r2SCAN gives CuPS3 [C2/m, No. 12] (ordered C2/m structure with 43% unlike-atom pairs) (remark: doubtful: it includes the strain energy of another functional's geometry) an energy difference ΔE with respect to the C2/m arrangement having 57% dissimilar-atom pairs of 223 meV per atom.